Calculated properties

Formula	Space group	Case	Theory	Result
Be₂Ca	Fd-3m, #227	-	a learned potential, which relaxed it where DFT didn't	relaxed volume (MLIP only) 15.94 Å³/atom; formation energy after relaxation with a machine-learned potential only 0.369 eV atom⁻¹; energy relative to competing phases after MLIP-only relaxation 429 meV/atom
BaCrS₂	P4/nmm, #129	-	r²SCAN+rVV10	largest atomic magnetic moment 3.28 μ_B; Js 0.00 T; energy of the lowest non-ferromagnetic order relative to the ferromagnetic state -4 meV per magnetic atom
KNi2S3	P-3m1	-	r2SCAN	formation energy per atom -0.74 eV atom⁻¹
Tb6MgO6Cl8	P-3m1	-	r²SCAN+rVV10	density ρ 5.41 g/cm³
In₃Se₄	P-3m1, #164	-	r²SCAN+rVV10	density ρ 5.42 g/cm³; decomposition energy ΔEd (compound minus competing phases) 81 meV/atom; energy of cohesion 3.27 eV atom⁻¹; DOS at EF 0.46 per eV per atom
barium hydride (BaH₂)	P4/nmm, #129	-	r²SCAN+rVV10	highest Γ-point phonon frequency without LO–TO splitting 1006 cm⁻¹; frequency of the most intense IR-active mode 461 cm⁻¹; strength of the most intense infrared absorption line normalised to the summed strength of all lines 37 %; IR intensity of the strongest mode 2450 km/mol per formula unit; summed intensity of all IR-active modes per unit volume 118.82 km/mol per Å³
Cu₁₁K₄Se₁₃	I-42m, #121	-	r²SCAN+rVV10	average volume per atom 22.4 Å³/atom
Cl₃SeTa	Cmce, #64	scheme: MBD-FI, parts: layers	HSE06+TS (on r²SCAN+rVV10's structures)	interlayer binding energy at the HSE06+TS level 15.4 meV Å⁻²